{"formula": "MoC", "sg": "P-6m2, No. 187", "case": "In impurity, Δμi ≤ 0 and vacancy E_f ≥ 0 as the only bounds on the rich limits, no limits from other compounds", "xc": "PBEsol on r2SCAN geometries", "remark": "not checked against measurements", "equilibrium Ea for interstitial diffusion from the ground-state site, Mo-rich [eV]": 8.97, "equilibrium Ea for interstitial diffusion from the ground-state site, C-rich [eV]": 9.42}
{"formula": "attack of HF2⁻, accompanied by NH4⁺, that cleaves the Hf–O bond of Hf(OH)3-OHf(OH)3 (a molecular model of HfO2) in water", "case": "3 additional explicit water molecules, 1 M preassociated etchant, incoming ligand binds to the metal first", "xc": "ωB97M-V/C-PCM//B3LYP-D4", "remark": "this method missed its lab check; the metal has fewer neighbors than in many solids, so may react far more easily than its film; the metal may hold too few waters; ωB97M-V's barriers on metals are below measured ones; forms with a further bridge, which can be much lower, were left out", "Gibbs energy of activation at 25 °C taken as the largest increase from the reactants or any preceding minimum [kJ/mol]": 53.6, "common logarithm of the transition-state theory (TST) rate per bond per second with 1 molar pre-associated etchant at 25 °C": 3.4}
{"formula": "bare amorphous-InGaZnO4 surface", "case": "band of the rock of CH3 bonded to two Zn (the higher in wavenumber of 2 such; one mode per cell) at the reacting site after the step AlMe2* → AlMe* + Me* (earlier: AlMe3 monomer dissociates at its bond to Me), 1.2 nm² surface cell", "xc": "GGA-PBEsol", "remark": "not checked against measurements; one small patch, and a learned potential made the glass; the product may have lower forms", "IR intensity per cell with the field normal to the surface [km/mol]": 0.1}
{"formula": "Cl-doped amorphous In-Ga-O (one Cl_O, In:Ga = 3:1)", "case": "per-site values, averaged", "xc": "HSE06 (relaxed in HSE06)", "remark": "a learned potential made the glass; not checked against measurements; a lower hop is often missed; one hop doesn't show how mobile it is", "minimum migration barrier for a single Cl hop in the +1 charge state [eV]": 1.29}
{"formula": "Ge", "sg": "Fd-3m, No. 227", "case": "Ti_Ge at the 90° Shockley partial, Burgers vector 1/6⟨112⟩, line along ⟨110⟩, glide plane (111), core structure: glide set, with the single-period reconstruction, one defect per 16.1 Å of line", "xc": "r²SCAN", "remark": "this method missed its lab check in Si; the clean core has a lower form, which was corrected for", "defect–dislocation interaction energy, attraction counted as positive, Fermi energy 0.02 eV above the valence band edge [eV]": 1.18, "defect–dislocation interaction energy, attraction counted as positive, Fermi energy 0.25 eV above the valence band edge [eV]": 1.28}
{"formula": "[Ti(C10H14N2O8)(H2O)2]²⁺ complex in water", "case": "dodecahedral, singlet, ligand bound by 2 amine N and 4 carboxyl O, protonated at carboxyl O ×2; ligand, in any protonation state: ethylenediaminetetraacetate", "xc": "B3LYP-D4/C-PCM with 12 explicit outer waters", "remark": "a species often fell apart among outer waters", "average Ti–O(carboxyl) bond length [Å]": 2.015, "dav(Ti–N_amine) [Å]": 2.397, "mean Ti–O(H2O) bond length [Å]": 2.125, "count of donated hydrogen bonds to outer-sphere water": 6, "nHB accepted from outer-shell waters": 2}
{"formula": "SiC", "sg": "F-43m", "case": "Sc on Si's site at the C core of the 30° Shockley partial, Burgers vector 1/6⟨112⟩, line along ⟨110⟩, glide plane (111), core structure: glide set, with its core atoms paired along the line, one defect per 12.3 Å of line", "xc": "r²SCAN", "remark": "this method missed its lab check in Si", "defect–dislocation binding energy for q = -1, positive for attraction [eV]": 1.23, "defect–dislocation binding energy for q = 0, positive for attraction [eV]": 1.68}
{"formula": "amorphous 1:4:1 indium-gallium-zinc oxide", "case": "O atom (bonded to 3 Ga and 1 Zn at 1.90 to 2.10 Å), defect-free, melt-quenched sample 8", "xc": "LAK on r2SCAN geometries", "remark": "such values missed their lab check; a learned potential made the glass; the sign means little, as η is near 1", "¹⁷O quadrupole coupling C_Q (eQV_zz/h) [MHz]": -3.04}
{"formula": "CH3CH2CH2C adsorbed on the Al/Cu-terminated (001) surface of η2-CuAl, indexed with b < c < a", "xc": "rev-vdW-DF2", "Bader charge on the adsorbate (net) [e]": -1.63, "ΔΦ upon adsorption (1 adsorbate per 1.23 nm²) [eV]": -0.21, "highest-frequency harmonic mode of the adsorbate [cm⁻¹]": 3002}
{"formula": "pristine (001) facet of m-HfO2", "case": "surface O atom (bonded to 2 Hf; level with the adsorbate-free surface's top heavy atom) beside intact adsorbed iPrOH, adsorbate coverage of 0.95 per nm²", "xc": "HSE06 ΔSCF on r2SCAN+rVV10 geometries", "remark": "its lab check passed, but had no case like this; the surface is metastable, as it has a lower form; at best metastable, as a reacted form is lower; a bond of the surface opens", "binding energy Eb of the oxygen 1s level with respect to the vacuum level of the surface without adsorbates (calibrated to one measured line) [eV]": 534.93, "O 1s CLS relative to the substrate component [eV]": -1.12}
{"formula": "AlN", "case": "Al-site Mg adjacent to a vacancy on the N sublattice, charge -1, spin 1/2, about Cs symmetry, nucleus: Al with 4 N at 1.88 to 1.89 Å, 3.04 Å from the atom with the most spin", "xc": "DD-PBE0 on HSE06 geometries", "remark": "the isotropic part lacks core polarization", "isotropic hyperfine parameter a for ²⁷Al [MHz]": 17.7, "²⁷Al anisotropic hyperfine constant b (A∥ = a + 2b) [MHz]": 1.45}
{"formula": "(110) superlattice composed of the perovskites BaTiO3 and BaZrO3", "case": "1/1 cation monolayers per period, no external stress, P4mm phase, a ≤ b in pseudocubic notation", "xc": "r2SCAN+rVV10", "remark": "not checked against measurements; the cell is polar, so this may be a frozen ferroelectric's response", "point-charge polarization with formal ionic charges [μC/cm²]": 16.2}
{"formula": "Pt", "sg": "Fm-3m", "case": "step along [011] on the (100) surface, unreconstructed, one layer high, from the vicinal (11 -1 1) surface with terraces 15.2 Å wide, for the Pt atom with 10 neighbours within 3.32 Å", "xc": "GGA-PBEsol", "outward relaxation perpendicular to the vicinal surface relative to the bulk-terminated position [Å]": 0.19, "average bond length change relative to bulk [%]": 0.7, "εd − EF (occupied states only) [eV]": -2.86}
{"formula": "gas-phase ligand exchange Ta((CH3)3CN)(N(CH3)2)3 + SiH2I2 → Ta((CH3)3CN)(N(CH3)2)2I + SiH2IN(CH3)2", "xc": "ωB97M-V//ωB97X-D3(BJ)", "remark": "not checked against measurements", "ΔrH(298 K) [kJ/mol]": -83.9, "ΔGr at 1 bar and 100 °C [kJ/mol]": -86.8, "ΔGr at 1 bar and 200 °C [kJ/mol]": -87.2, "ΔGr at 1 bar and 300 °C [kJ/mol]": -87.5, "ΔGr at 1 bar and 400 °C [kJ/mol]": -87.8}
{"formula": "Al at the Σ3 (111) symmetric tilt boundary about [1-10] in bcc W", "case": "substitutional (W replaced), solute loading 2.87 atoms per nm²", "xc": "r²SCAN", "nearest-neighbor Al-W distance (shortest) [Å]": 2.47, "Bader charge qB of the Al impurity [e]": 1.57, "additional expansion perpendicular to the boundary plane vs. the clean boundary [Å]": -0.12}
{"formula": "solid V(C8H11)2 (C8H11 has SMILES CC1(C)C=C[CH-]C=C1)", "case": "molecular crystal, space group P21/c, Z = 4 in the primitive cell", "xc": "rev-vdW-DF2", "calculated density [g cm⁻³]": 1.300, "unique-axis cell parameter [Å]": 8.941}
{"formula": "TiSi2", "sg": "Fddd, No. 70", "case": "P at an interstitial site, alternative low-energy site, P kicks out a host Si atom and occupies its site, coordinated by 5 Ti and 8 Si, 0.04 Å from the nearest ideal Si position, with host Si displaced off-lattice", "xc": "r²SCAN", "remark": "not checked against measurements; the lowest interstitial has a host atom off its site, which may take a high barrier to reach", "energy relative to the most stable r2SCAN site (P with 5 Ti and 9 Si neighbors, host Si displaced off the lattice sites) excluding zero-point energy [eV]": 0.01}
{"formula": "amorphous 1:2:1 indium-gallium-zinc oxide", "case": "Ga atom (bonded to 4 O; 3.05 Å from the defect) at an O vacancy holding one H (charge +1; as H on metal; the missing O was bonded to 1 In and 2 Ga; nearest metals Ga at 1.8 Å, In at 2.3 Å, Zn at 2.8 Å, Zn at 2.8 Å and Zn at 3.1 Å)", "xc": "HSE06 on r2SCAN geometries", "remark": "such values missed their lab check; a learned potential made the glass", "nuclear quadrupole coupling constant C_Q of ⁷¹Ga [MHz]": 8.4}
{"formula": "the reaction Al(CH3)3* → Al(CH3)2* + CH3* on Al/Sc-terminated Al3Sc(111) precovered with 2.5 acac per nm²", "case": "2.03 nm² cell, acac: acetylacetonate", "xc": "rev-vdW-DF2", "remark": "the layer rearranges into a higher form than its reference, and a lower one may exist", "Al-C separation at the saddle point for the dissociating bond [Å]": 2.53, "rigid-slab imaginary frequency at the first-order saddle point, given as a positive number [cm⁻¹]": 142, "net Bader charge of the adsorbate at the transition state [e]": -1.01, "ΔZPE‡ (forward) [eV]": -0.02}
{"formula": "a-GaZnO (Ga:Zn = 1:5)", "case": "Zn atom (bonded to 4 O; 2.58 Å from the defect) at interstitial H (charge -1; as a hydroxyl; nearest metals Zn at 2.3 Å, Zn at 2.3 Å, Ga at 2.4 Å, Zn at 2.4 Å and Zn at 2.6 Å)", "xc": "r²SCAN", "remark": "not checked against measurements; a learned potential made the glass; it may ionize in a larger cell; metals trap two of the electrons, and in HSE06 such forms are almost never as stable as charge +1; without the cell's charged background, about 0.2 eV higher per unit of positive charge; with the core hole its sign may differ", "initial-state zinc 1s core-electron binding energy minus its mean value in the film without defects [eV]": -0.01, "initial-state zinc 1s core-electron binding energy minus that of the same atom without the defect [eV]": -0.09}
{"formula": "S at the coincidence interface of Ru(0001) with TiN(001)", "case": "substituting on the most open Ru site, one solute atom per 1.01 nm², matched at 16:11 surface cells, rotated by 4.3°, TiN strained by 3.1% and -0.2%", "xc": "r²SCAN", "remark": "not checked against measurements; an idealized interface, with no sites tried inside the TiN", "segregation energy relative to a substitutional site in bulk Ru (negative = favorable segregation) [eV]": -0.69}
{"formula": "amorphous 4:1:1 indium-gallium-zinc oxide", "case": "48 In atoms, defect-free, melt-quenched sample 5", "xc": "LAK on r2SCAN geometries", "remark": "such values missed their lab check, which had only other elements; a learned potential made the glass", "¹¹⁵In C_Q magnitude averaged over all sites [MHz]": 202, "mean abs(C_Q) of ¹¹⁵In (20 sites, In–O CN = 5) [MHz]": 237, "mean abs(C_Q) of ¹¹⁵In (28 sites, In–O CN = 6) [MHz]": 177}
{"formula": "fluorine volume diffusion in crystalline fcc rhodium", "xc": "r²SCAN", "remark": "this method missed its lab check", "Em(F_Rh–V_Rh) [eV]": 1.91, "migration barrier of interstitial F [eV]": 1.04}
{"formula": "a-InZnO (In:Zn = 1:3)", "case": "In atom (bonded to 4 O; to 5 O without the defect; 2.48 Å from the defect) at an O vacancy (charge +2; the missing O was bonded to 1 In and 3 Zn; nearest metals Zn at 2.3 Å, Zn at 2.3 Å, Zn at 2.5 Å, In at 2.5 Å and Zn at 3.1 Å)", "xc": "r²SCAN", "remark": "not checked against measurements; a learned potential made the glass; includes a lasting rearrangement of the glass; without the cell's charged background, about 0.2 eV higher per unit of positive charge; with the core hole its sign may differ", "initial-state indium 1s core-electron binding energy minus its mean value in the film without defects [eV]": 0.78, "initial-state indium 1s core-electron binding energy minus that of the same atom without the defect [eV]": 0.59}
{"formula": "reaction AlH3(N(CH3)3)* → AlH3* + N(CH3)3* on Al-terminated RuAl(100) precovered with 1.9 chd per nm²", "case": "1.61 nm² cell, chd: 1,3-cyclohexadiene", "xc": "optB88-vdW//rev-vdW-DF2", "remark": "the same calculation in rev-vdW-DF2 missed its lab check on clean surfaces' barriers; only an estimate, as no saddle converged; the clean surface's cell may differ in width", "TS energy shift, covered minus clean surface, gas-referenced [eV]": 0.02}
{"formula": "RhAl", "sg": "Pm-3m, No. 221", "case": "Fe diffusion by exchange with a vacancy, substitutional on the Rh site, paired with V_Rh", "xc": "RPBE on r2SCAN geometries", "remark": "the same calculation in r2SCAN missed its lab check; an upper bound", "Q at fixed vacancy concentration [eV]": 3.50}
{"formula": "monoclinic HfO2(001) on amorphous SiO2", "case": "Si atom (bonded to 1 H at 1.46 Å and 3 O at 1.60 to 1.64 Å; bonded to the added H; 1.8 Å into the amorphous SiO2 from the interface) at interstitial H (charge -1; 3.1 Å into the amorphous SiO2 from the interface) in a stack", "xc": "HSE", "remark": "one small model of the interface", "ground-state IAO charge of Si [e]": 1.53}
{"formula": "a-InZnO (In:Zn = 2:1)", "case": "In atom (bonded to 5 O; 3.20 Å from the defect) at an O vacancy (charge +2; the missing O was bonded to 3 In; nearest metals In at 1.9 Å, In at 2.2 Å, In at 2.5 Å, In at 3.0 Å and In at 3.2 Å)", "xc": "r²SCAN", "remark": "such values missed their lab check, which had only other elements; a learned potential made the glass", "C_Q(¹¹⁵In) [MHz]": 341, "EFG asymmetry parameter η": 0.27}
{"formula": "amorphous 4:2:3 indium-gallium-zinc oxide", "case": "In atom (bonded to 5 O; to 6 O without the defect; 2.45 Å from the defect) at an O vacancy (charge +2; the missing O was bonded to 4 In; nearest metals In at 2.3 Å, In at 2.5 Å, In at 2.6 Å, Zn at 3.2 Å and In at 3.4 Å)", "xc": "r²SCAN", "remark": "such values missed their lab check, which had only other elements; a learned potential made the glass", "C_Q(¹¹⁵In) [MHz]": 232, "EFG asymmetry parameter η": 0.28}
{"formula": "Si substituting for Al at the coincidence interface of Al3Sc(111) with Si-terminated 3C-SiC(111)", "case": "areal solute density 1/1.16 nm⁻², commensurate 4:13 surface cells, θ = 13.9°, ε(SiC) = 4.1%, 4.1%", "xc": "r²SCAN", "remark": "not checked against measurements; an idealized interface, with no sites tried inside the SiC; the conductor would break within itself first; includes a transfer of charge that parted faces wouldn't have", "energy of segregation to the SiC free surface created by fracture, from a substitutional site in bulk Al3Sc (negative if exothermic) [eV]": 0.15}
{"formula": "diffusion of the pair of substitutional C and a vacancy on Si sites along the Σ11 (113)[1-10] symmetric tilt grain boundary in fluorite CoSi2", "xc": "GGA-PBEsol", "remark": "not checked against measurements", "defect segregation energy with respect to bulk CoSi2 (negative = bound) [eV]": -2.16}
{"formula": "MoI4 adsorbed on B-precovered Mo(110) with 23.2 B atoms per nm²", "case": "supercell area of 1.12 nm²", "xc": "RPBE//rev-vdW-DF2", "remark": "the same calculation in rev-vdW-DF2 missed its lab check on clean surfaces", "adsorption energy, with more negative values meaning stronger binding [eV]": -2.05}